Calculations on BN in No. 187 with rev-vdW-DF2 yield a lowest zone-center optical phonon frequency (negative if imaginary) of 48.80 1/cm.
Calculations on LiAg₂ in No. 164 with PBE yield a lowest zone-center optical phonon frequency (negative if imaginary) of 52.64 1/cm.
With PBEsol, we obtain for CoAl₇ in No. 10 a lowest zone-center optical phonon frequency (negative if imaginary) of 38.90 1/cm.
Calculations on MnCoNi₂B₂ in No. 42 with MACE-MPA-0 (machine-learned potential) yield a lowest zone-center optical phonon frequency (negative if imaginary) of 61.19 1/cm.